Calculated properties

DFT-PBEsol gives InGa$_3$N$_3$Sb (space group Cm) ((001) plane strained biaxially by -2.4%) a N(E) within ~0.2 eV of E$_F$ of 0.188 states/eV per atom and a mean in-plane stress (negative in compression) of -2.030 GPa.

DFT-PBEsol predicts that barium titanium selenide (space group Pm$\bar{3}$m) has a N(E) within ~0.2 eV of E$_F$ of 0.363 states/eV per atom, a modulus of rigidity (Hill average) of 29.10 GPa, a Hill Young's modulus E$_H$ of 76.33 GPa, an elastic constant C$_{11}$ of 109.2 GPa, an elastic constant C$_{12}$ of 46.57 GPa and an elastic constant C$_{44}$ of 27.71 GPa.

DFT-PBEsol gives LuFeGe2 (space group Cmcm) (-4.5% biaxial strain in the (001) plane, other dimensions held) a N(E) within ~0.2 eV of E$_F$ of 0.772 states/eV per atom, a ΔE vs. the undeformed cell of 58.06 meV atom⁻¹ and a mean in-plane stress (negative in compression) of -13.67 GPa.

DFT-PBEsol predicts that La4Ir3Zn (space group Pmm2) (+1.5% uniaxial strain along [100]) has a N(E) within ~0.2 eV of E$_F$ of 0.645 states/eV per atom, a ΔE vs. the undeformed cell of 1.012 meV atom⁻¹ and a σ (uniaxial, tension positive) of 0.864 GPa.

DFT-r2SCAN predicts that HfPd$_8$ (space group I4/mmm) (+2% uniaxial deformation along [001]) has a N(E) within ~0.2 eV of E$_F$ of 0.902 states/eV per atom, a ΔE vs. the undeformed cell of 1.878 meV atom⁻¹ and a σ (uniaxial, tension positive) of 1.788 GPa.

DFT-PBEsol predicts that Ca2Ti2As2OCl2 (space group I4/mmm) (+0.75% biaxial strain in the (001) plane) has a N(E) within ~0.2 eV of E$_F$ of 0.501 states/eV per atom, a largest atomic spin magnetic moment of 0.001 μ_B, a ΔE vs. the undeformed cell of 1.336 meV atom⁻¹ and a mean in-plane stress (negative in compression) of 1.563 GPa.

DFT-r2SCAN gives Hf5Te4 (space group I4/m) (+3% shear strain between [001] and [100]) a N(E) within ~0.2 eV of E$_F$ of 0.533 states/eV per atom, a ΔE vs. the undeformed cell of 3.745 meV atom⁻¹ and a shear stress σ$_s$ of 1.647 GPa.

DFT-r2SCAN gives TiTaCr$_2$N$_4$ (space group Pmm2) (4.5 GPa) (remark: doubtful) a N(E) within ~0.2 eV of E$_F$ of 0.398 states/eV per atom, a spin polarization P close to the Fermi level of 5.52 % and a largest atomic spin magnetic moment of 2.627 μ_B.

DFT-r2SCAN predicts that Au5Al (space group P4/mmm) (+1.6% biaxial strain in the (001) plane) has a N(E) within ~0.2 eV of E$_F$ of 0.288 states/eV per atom and a mean in-plane stress (negative in compression) of 1.960 GPa.

DFT-HSE06 gives Cu$_7$Sn$_3$ (space group C2/m) (uniaxially strained by +3% along [001], zero transverse strain) a N(E) within ~0.2 eV of E$_F$ of 0.244 states/eV per atom.

WC predicts that iridium monosilicide (space group P2$_1$/c) ((001) plane strained biaxially by +2.4%) has a N(E) within ~0.2 eV of E$_F$ of 0.095 states/eV per atom.

DFT-r2SCAN gives Cu$_2$RhCo$_4$Ni (space group P4/mmm) (lattice parameters set to Ir$_2$RhCo$_4$Ni values) a N(E) within ~0.2 eV of E$_F$ of 0.907 states/eV per atom, a spin polarization P close to the Fermi level of -70.12 %, a largest atomic spin magnetic moment of 2.088 μ_B and an orbital contribution to the magnetic moment of the most magnetic element of 0.091 μ_B.

DFT-r2SCAN gives Zr$_3$NiO (space group Cmcm) (uniaxially strained by +1% along [100], zero transverse strain) a N(E) within ~0.2 eV of E$_F$ of 0.674 states/eV per atom, a ΔE vs. the undeformed cell of 1.339 meV atom⁻¹ and a σ (uniaxial, tension positive) of 2.771 GPa.

HSEsol gives Cu$_3$AsSe$_4$ (space group P$\bar{4}$3m) a N(E) within ~0.2 eV of E$_F$ of 0.173 states/eV per atom.

MS-B86bl gives ordered GaAs$_{0.75}$Sb$_{0.25}$ (space group R3m) (lattice parameters set to In$_4$As$_3$Sb values) a N(E) within ~0.2 eV of E$_F$ of 0.047 states/eV per atom.

LDA (VWN) predicts that PtNi$_6$Ge (space group P$\bar{6}$m2) (ferromagnetic order) has a N(E) within ~0.2 eV of E$_F$ of 1.670 states/eV per atom, a spin polarization P close to the Fermi level of -21.87 % and a largest atomic spin magnetic moment of 0.178 μ_B.

DFT-r2SCAN gives Au$_3$Ni$_4$ (space group C2/m) a N(E) within ~0.2 eV of E$_F$ of 0.994 states/eV per atom, a spin polarization P close to the Fermi level of -66.17 % and a largest atomic spin magnetic moment of 0.676 μ_B.

DFT-PBEsol predicts that Ti3Fe4Ga (space group P4/mmm) (+4.5% biaxial strain in the (001) plane, other dimensions held) (remark: doubtful) has a N(E) within ~0.2 eV of E$_F$ of 0.788 states/eV per atom.

DFT-r2SCAN predicts that Zr5Te4 (space group I4/m) (+2% uniaxial strain along [100]) has a N(E) within ~0.2 eV of E$_F$ of 0.602 states/eV per atom, a ΔE vs. the undeformed cell of 2.103 meV atom⁻¹ and a σ (uniaxial, tension positive) of 1.302 GPa.

WC gives Hf$_6$CN$_2$ (space group P$\bar{3}$1m) a N(E) within ~0.2 eV of E$_F$ of 0.867 states/eV per atom.

DFT-r2SCAN predicts that Co$_3$Si (space group Pm$\bar{3}$m) has a N(E) within ~0.2 eV of E$_F$ of 0.796 states/eV per atom, an average band velocity magnitude at E$_F$ of 3.421 10⁵ m/s, a spin polarization P close to the Fermi level of -44.31 %, a modulus of rigidity (Hill average) of 68.28 GPa, a Hill Young's modulus E$_H$ of 180.0 GPa and an elastic constant C$_{11}$ of 198.1 GPa.

DFT-r2SCAN predicts that Zr4NbN4 (space group I4/m) (on the lattice of Ti4NbN4) has a N(E) within ~0.2 eV of E$_F$ of 0.308 states/eV per atom, a modulus of rigidity (Hill average) of 214.4 GPa, a Hill Young's modulus E$_H$ of 563.5 GPa, an elastic constant C$_{11}$ of 867.5 GPa, an elastic constant C$_{12}$ of 358.6 GPa and an elastic constant C$_{13}$ of 242.1 GPa.

DFT-r2SCAN gives copper cadmium tin selenide (space group Pmm2) a N(E) within ~0.2 eV of E$_F$ of 0.061 states/eV per atom.

DFT-r2SCAN gives CrMo$_7$ (space group P4/mmm) a N(E) within ~0.2 eV of E$_F$ of 0.545 states/eV per atom.

DFT-r2SCAN gives Cd$_6$Ag$_2$Ga (space group P$\bar{3}$m1) a N(E) within ~0.2 eV of E$_F$ of 0.281 states/eV per atom.

BEEF-vdW predicts that AlGeTe$_3$ (space group P2$_1$/m) (lattice parameters set to InGeTe$_3$ values) has a N(E) within ~0.2 eV of E$_F$ of 0.395 states/eV per atom.

DFT-r2SCAN predicts that Ta$_8$Sn (space group I4/mmm) has a N(E) within ~0.2 eV of E$_F$ of 0.958 states/eV per atom.

r2SCAN+SOC gives Lu$_5$BiTe$_4$ (space group Immm) a N(E) within ~0.2 eV of E$_F$ of 0.469 states/eV per atom.

DFT-PBEsol gives ScIr$_2$Cd (space group Fm$\bar{3}$m) a N(E) within ~0.2 eV of E$_F$ of 0.537 states/eV per atom, an average band velocity magnitude at E$_F$ of 5.862 10⁵ m/s, a modulus of rigidity (Hill average) of 64.68 GPa, a Hill Young's modulus E$_H$ of 174.1 GPa, an elastic constant C$_{11}$ of 227.2 GPa and an elastic constant C$_{12}$ of 169.4 GPa.

r2SCAN-L predicts that rock-salt vanadium nitride (16 GPa) has a N(E) within ~0.2 eV of E$_F$ of 0.804 states/eV per atom and an average band velocity magnitude at E$_F$ of 4.412 10⁵ m/s.

HSE12s predicts that Ba6GaBiSb (space group P-6) has a N(E) within ~0.2 eV of E$_F$ of 0.862 states/eV per atom.

PBEsol+SOC predicts that TiCoGe (space group P$\bar{6}$2m) (10 GPa) has a N(E) within ~0.2 eV of E$_F$ of 0.829 states/eV per atom and a largest orbital moment magnitude on any atom of 0.011 μ_B.